We ran r²SCAN on CrS in P6$_3$/mmc, no. 194 (remark: not the ground state; doubtful) and found that its lowest optical phonon at the zone centre (negative if imaginary) is 132.4 cm⁻¹.

When ordered TiS$_{0.5}$Se$_{0.5}$Te in Pm, no. 6 is calculated with HSE06+D3(BJ), the density of states within about 0.2 eV of the Fermi level is 0.208 states/eV per atom.

When Ba$_2$RuInO$_6$ in Fm$\bar{3}$m, no. 225 is calculated with DFT-LDA (remark: not the ground state), the magnetic moment is 0.29 μB/atom.

When KSr$_2$InBr$_6$ in R3, no. 146 is calculated with r²SCAN, the static dielectric constant is 8.6.